First-principles data

Task: estimate the rev-vdW-DF2 result for CH3C(C)NH2 adsorbed on CoSi2(110) exposing both Co and Si atoms.
Answer: shortest bond from adsorbate C to surface Si 1.85 Å, longest C-C bond length within the adsorbate 1.50 Å, C-H bond length within the adsorbate 1.10 Å, C-N bond length within the adsorbate 1.36 Å and longest N-H bond length within the adsorbate 1.02 Å

Task: estimate the harmonic transition-state theory on r2SCAN+rVV10//rev-vdW-DF2 result for (CH3)2NNH2* → CH3N(CH2)NH2* + H* on Mo(110) precovered with 2.9 (CH3)3CN/nm² (A = 1.75 nm²) (remark: the same calculation in rev-vdW-DF2 missed its lab check on clean surfaces' barriers; may be too fast, as any rise to the separated fragments isn't counted).
Answer: log10 of the forward rate constant in s⁻¹ (200 °C) 9.0, log10 of the forward rate constant in s⁻¹ (300 °C) 9.5 and log10 of the forward rate constant in s⁻¹ (400 °C) 9.8